First-principles data

heavily Mg-doped GaAlAs2 (P-4m2) with 6.25% substitution on the Al sublattice (6.8×10²⁰ cm⁻³), ordered alloy, neutral dopants in a periodic supercell, undoped r2SCAN lattice parameters, -42m site symmetry
functional: DFT-r2SCAN
remark: not checked against measurements
average Mg nearest-neighbor distance: 2.542 angstrom
deviation of the magnesium position from the ideal site: 0.00 angstrom
average bond length of the replaced host atom before doping: 2.454 angstrom